DFT results

With PBE0-D3(BJ), we obtain for the gas-phase reaction TeMe(SH) → TeMe + SH a R(Te-S_LG) in the reactant, LG = leaving group of 2.377 Å, a sum of Wiberg-Mayer bond orders to the leaving ligand of 1.00, a relaxed force constant of the breaking bond of 207 N/m, a Bader charge of the leaving ligand in the reactant of -0.30 e and a bond snapping energy (electronic, unrelaxed fragments) of 257 kJ/mol.